Simulation summary

initially bare amorphous HfO2, then modified (added HBr: 10.0 per nm²), recoil ejection of H3O from the surface, kick along the outward normal to the group H3O as a whole, which has no covalent bonds to the surface and whose O lies 1.36 Å below the highest atom, 1.19 nm² cell at 0 K, one trajectory after a recoil of 6.074 eV
functional: r²SCAN molecular dynamics
remark: a learned potential made the glass
net restoring force F acting on the recoiling H3O at 49.96 fs: 0.86 eV/Å
net restoring force F acting on the recoiling H3O at 58.13 fs: 0.79 eV/Å
net restoring force F acting on the recoiling H3O at 67.2 fs: 0.68 eV/Å
net restoring force F acting on the recoiling H3O at 76.55 fs: 0.64 eV/Å